* amorphous HfO2 film surface carrying 6.7 fluorine atoms per nm², etch step *HfF5 + HF(g) → *HfF5-F + H (on 1 O) (HF splitting its H-F bond), at a site where one Hf atom starts bonded to F at 1.89, F at 2.06, F at 2.09, F at 2.15, F at 2.16, O at 1.96 Å, 1.19 nm² cell: r2SCAN+rVV10 (remark: one patch of a glass that a learned potential made; one site of one small amorphous model; the surface is metastable, as it has a lower form) length of the new Hf-F bond in the product 1.93 Å